Computed values

Formula	Case	Functional	Remark	Result
gaseous Bi(SiH3)	name: (silyl)bismuth	ωB97M-V//ωB97X-D3(BJ)	not checked against measurements	vertical ionization energy 7.70 eV; adiabatic IE 7.52 eV; vertical electron affinity EA_v 1.53 eV; adiabatic electron affinity (EA_a) 1.62 eV; anion vertical detachment energy 1.68 eV
gaseous Y(SiH3)3	name: tris(silyl)yttrium	B2GP-PLYP-D3(BJ)//ωB97X-D3(BJ)	not checked against measurements	vertical ionization energy 8.35 eV; adiabatic ionization energy (rearranged cation) 6.43 eV; vertical electron affinity EA_v 1.53 eV; adiabatic electron affinity (EA_a) 1.73 eV; anion vertical detachment energy 1.83 eV
gaseous Ru(C2H4)	name: (ethylene)ruthenium	ωB97M-V//ωB97X-D3(BJ)	not checked against measurements	vertical ionization energy 6.94 eV; adiabatic IE 6.72 eV
gaseous Zr(NH2)2(NMe2)	name: diamido(dimethylamido)zirconium	r2SCAN-D4//ωB97X-D3(BJ)	not checked against measurements	vertical ionization energy 5.56 eV; adiabatic IE 5.53 eV; adiabatic electron affinity (EA_a) 0.01 eV; anion vertical detachment energy 0.22 eV
gaseous GeH3(SiH3)	name: (silyl)germane	ωB97M-V//ωB97X-D3(BJ)	-	vertical ionization energy 10.47 eV
gaseous SnMe(NMe2)2	name: bis(dimethylamido)(methyl)tin	ωB97M-V//ωB97X-D3(BJ)	not checked against measurements; spin-contaminated	vertical ionization energy 6.77 eV
gaseous Sb(vinyl)	name: vinylantimony	CCSD(T)//ωB97X-D3(BJ)	not checked against measurements	vertical ionization energy 7.89 eV; adiabatic IE 7.87 eV; vertical electron affinity EA_v 1.10 eV; adiabatic electron affinity (EA_a) 1.17 eV; anion vertical detachment energy 1.16 eV
gaseous MoCl4Br	name: bromotetrachloromolybdenum	r2SCAN-D4//ωB97X-D3(BJ)	not checked against measurements	vertical ionization energy 8.77 eV; adiabatic IE 8.81 eV; vertical electron affinity EA_v 3.45 eV; adiabatic electron affinity (EA_a) 3.91 eV; anion vertical detachment energy 3.92 eV
gaseous Si2Br6	name: hexabromodisilane	PBE0-D3(BJ)//ωB97X-D3(BJ)	-	vertical ionization energy 9.63 eV; adiabatic IE 9.17 eV
gaseous GeH2Cl2	name: dichlorogermane	ωB97M-V//ωB97X-D3(BJ)	-	vertical ionization energy 11.48 eV
gaseous TaCl4(StBu)	name: (tert-butanethiolato)tetrachlorotantalum	ωB97M-V//ωB97X-D3(BJ)	not checked against measurements	vertical ionization energy 9.67 eV; adiabatic IE 8.50 eV; vertical electron affinity EA_v 2.41 eV; adiabatic electron affinity (EA_a) 2.68 eV; anion vertical detachment energy 2.91 eV
gaseous Al(iPr)	name: isopropylaluminium	PBE0-D3(BJ)//ωB97X-D3(BJ)	-	vertical ionization energy 7.24 eV; adiabatic IE 7.05 eV
gaseous GaCl2(OMe)	name: dichloro(methoxo)gallium	CCSD(T)//ωB97X-D3(BJ)	not checked against measurements	vertical ionization energy 10.98 eV; adiabatic IE 10.23 eV; vertical electron affinity EA_v 0.16 eV; adiabatic electron affinity (EA_a) 1.47 eV; anion vertical detachment energy 3.09 eV
gaseous MoO2H2	name: dihydridodioxomolybdenum	ωB97M-V//ωB97X-D3(BJ)	not checked against measurements	vertical ionization energy 11.96 eV; adiabatic ionization energy (rearranged cation) 8.46 eV; vertical electron affinity EA_v 1.88 eV; adiabatic electron affinity (EA_a) 2.45 eV; anion vertical detachment energy 2.94 eV
gaseous 2-C4F8	name: (E)-octafluoro-2-butene	r2SCAN-D4//ωB97X-D3(BJ)	this method's mean absolute error is over its lab check's limit	vertical ionization energy 11.08 eV
gaseous Si(SiCl3)Cl2	name: dichloro(trichlorosilyl)silicon	B2GP-PLYP-D3(BJ)//ωB97X-D3(BJ)	not checked against measurements	vertical ionization energy 8.55 eV; vertical electron affinity EA_v 2.12 eV; adiabatic electron affinity (EA_a) 3.05 eV; anion vertical detachment energy 3.77 eV
gaseous MoO2Cl2(NMe3)	name: dichlorodioxo(trimethylamine)molybdenum	ωB97M-V//ωB97X-D3(BJ)	not checked against measurements	vertical ionization energy 10.57 eV; adiabatic IP (cation fragments into a weakly bound complex) 8.24 eV; vertical electron affinity EA_v 1.86 eV; adiabatic electron affinity (EA_a) 2.41 eV; anion vertical detachment energy 2.79 eV
gaseous chd	name: 1,3-cyclohexadiene	PBE0-D3(BJ)//ωB97X-D3(BJ)	-	vertical ionization energy 8.10 eV; adiabatic IE 7.80 eV
gaseous Ir(C2H4)	name: (ethylene)iridium	B2GP-PLYP-D3(BJ)//ωB97X-D3(BJ)	not checked against measurements	vertical ionization energy 7.67 eV; adiabatic IE 7.65 eV; vertical electron affinity EA_v 0.40 eV
gaseous GaClBr	name: bromochlorogallium	r2SCAN-D4//ωB97X-D3(BJ)	not checked against measurements	vertical ionization energy 9.18 eV; adiabatic IE 8.10 eV; vertical electron affinity EA_v 2.34 eV; adiabatic electron affinity (EA_a) 2.97 eV; anion vertical detachment energy 3.50 eV
gaseous Mn(iPr-amd)	name: (N,N'-diisopropylacetamidinato)manganese	r2SCAN-D4//ωB97X-D3(BJ)	not checked against measurements	vertical ionization energy 6.11 eV; adiabatic IE 5.85 eV; vertical electron affinity EA_v 0.18 eV; adiabatic electron affinity (EA_a) 0.23 eV; anion vertical detachment energy 0.33 eV
gaseous MoO2(Me-amd)2	name: bis(N,N'-dimethylacetamidinato)dioxomolybdenum	PBE0-D3(BJ)//ωB97X-D3(BJ)	not checked against measurements	vertical ionization energy 7.51 eV; adiabatic IE 7.23 eV; AEA (anion rearranges) 0.87 eV; anion vertical detachment energy (after anion rearrangement) 1.73 eV
gaseous W(PH3)	name: (phosphine)tungsten	CCSD(T)//ωB97X-D3(BJ)	not checked against measurements; includes a large, rough spin-orbit shift; a ground state's spin is unsure; the neutral has a lower form	vertical ionization energy 6.21 eV; adiabatic IE 6.19 eV
gaseous ZrMeCl3	name: trichloro(methyl)zirconium	r2SCAN-D4//ωB97X-D3(BJ)	not checked against measurements	vertical ionization energy 10.25 eV; adiabatic IE 9.41 eV; vertical electron affinity EA_v 0.53 eV; adiabatic electron affinity (EA_a) 1.14 eV; anion vertical detachment energy 1.73 eV
gaseous SeO2Cl2	name: dichlorodioxoselenium	r2SCAN-D4//ωB97X-D3(BJ)	not checked against measurements	vertical ionization energy 11.60 eV; adiabatic IE 11.29 eV; vertical electron affinity EA_v 2.06 eV; anion vertical detachment energy 4.65 eV
gaseous ZrF(NH2)	name: amidofluorozirconium	ωB97M-V//ωB97X-D3(BJ)	not checked against measurements; a ground state's spin is unsure	vertical ionization energy 6.56 eV; adiabatic IE 6.41 eV; vertical electron affinity EA_v 0.75 eV; adiabatic electron affinity (EA_a) 0.83 eV
gaseous P(OH)3	name: trihydroxyphosphine	ωB97M-V//ωB97X-D3(BJ)	not checked against measurements	vertical ionization energy 9.92 eV; adiabatic IE 8.90 eV; adiabatic EA (anion relaxes to weakly associated fragments) 0.03 eV; VDE (fragmented anion, loosely held together) 0.97 eV
gaseous TiF(OH)	name: fluoro(hydroxo)titanium	CCSD(T)//ωB97X-D3(BJ)	not checked against measurements	vertical ionization energy 7.49 eV; adiabatic IE 7.31 eV; vertical electron affinity EA_v 0.74 eV; adiabatic electron affinity (EA_a) 0.79 eV; anion vertical detachment energy 0.80 eV
gaseous PO2Cl	name: chlorodioxophosphorus	r2SCAN-D4//ωB97X-D3(BJ)	not checked against measurements	vertical ionization energy 11.87 eV; adiabatic IE 11.77 eV; vertical electron affinity EA_v 0.65 eV; adiabatic electron affinity (EA_a) 2.25 eV; anion vertical detachment energy 3.44 eV
gaseous GaMe3	name: trimethylgallium (TMGa)	r2SCAN-D4//ωB97X-D3(BJ)	this method's mean absolute error is over its lab check's limit	vertical ionization energy 9.22 eV
gaseous AuMe2	name: dimethylgold	r2SCAN-D4//ωB97X-D3(BJ)	not checked against measurements	vertical ionization energy 8.30 eV; adiabatic IE 7.44 eV; vertical electron affinity EA_v 1.45 eV; adiabatic electron affinity (EA_a) 2.44 eV; anion vertical detachment energy 3.08 eV
gaseous HfCpCl	name: chloro(cyclopentadienyl)hafnium	PBE0-D3(BJ)//ωB97X-D3(BJ)	not checked against measurements; a ground state's spin is unsure	vertical ionization energy 6.72 eV; adiabatic IE 6.43 eV; vertical electron affinity EA_v 0.59 eV; adiabatic electron affinity (EA_a) 0.62 eV